Calculated properties

We ran scalar-relativistic ωB97M-V on an isolated pair of neutral Fe and Hf atoms (lowest electronic state found, spin-unrestricted) (remark: unlike r2SCAN's) and found that its difference between the numbers of majority- and minority-spin electrons at 0.3 Å is 2.
When a single gas-phase pair of neutral Ti and Hf atoms (lowest electronic state found, spin-unrestricted) is calculated with scalar-relativistic CCSD(T) (remark: unlike r2SCAN's), the difference between the numbers of majority- and minority-spin electrons at 1.3 Å is 2, the difference between the numbers of majority- and minority-spin electrons at 1.4 Å is 2, the difference between the numbers of majority- and minority-spin electrons at 1.5 Å is 2 and the difference between the numbers of majority- and minority-spin electrons at 1.6 Å is 2.
We ran scalar-relativistic r²SCAN on a single gas-phase pair of neutral V and W atoms (lowest electronic state found, spin-unrestricted) and found that its difference between the numbers of majority- and minority-spin electrons at 0.7 Å is 1, its difference between the numbers of majority- and minority-spin electrons at 0.8 Å is 1, its difference between the numbers of majority- and minority-spin electrons at 0.9 Å is 1, its difference between the numbers of majority- and minority-spin electrons at 1 Å is 1, its difference between the numbers of majority- and minority-spin electrons at 1.1 Å is 1 and its difference between the numbers of majority- and minority-spin electrons at 1.2 Å is 1.
When a single gas-phase pair of neutral Ca and Rb atoms (lowest electronic state found, spin-unrestricted) is calculated with scalar-relativistic r²SCAN, the difference between the numbers of majority- and minority-spin electrons at 0.25 Å is 1, the difference between the numbers of majority- and minority-spin electrons at 0.3 Å is 1, the difference between the numbers of majority- and minority-spin electrons at 0.35 Å is 1, the difference between the numbers of majority- and minority-spin electrons at 0.4 Å is 1, the difference between the numbers of majority- and minority-spin electrons at 0.45 Å is 1 and the difference between the numbers of majority- and minority-spin electrons at 0.5 Å is 1.